| Formula | Space group | Theory | Remark | Formation energy [eV per atom] | measured |
|---|---|---|---|---|---|
| V<sub>3</sub>PdCd<sub>8</sub> | #123 | GGA-PBE | not the ground state | 0.19 | - |
| ScLuTi<sub>2</sub>O<sub>6</sub> | #164 | MACE-MPA-0 (machine-learned potential) | - | -3.35 | - |
| GaBi | R-3m | GGA-PBE | - | 0.14 | - |
| FeVO<sub>4</sub>-II | - | GGA-PBE | - | -1.85 | FeVO4 (P-1): formation enthalpy = -277.72 kcal/mol (298 K) |
| KSe<sub>3</sub>I | #160 | GGA-PBEsol | - | -0.32 | - |
| LiMnSi<sub>2</sub>O<sub>6</sub> | #15 | PBE+U | - | -2.81 | - |
| Cd<sub>3</sub>Sb<sub>2</sub> | #224 | SevenNet-l3i5 (machine-learned potential) | - | 0.03 | Cd3Sb2 (phase not stated): formation enthalpy = -4 kcal/mol, or -0.0347 eV/atom |
| LuYZrTa | #25 | GGA-PBEsol | - | 0.23 | - |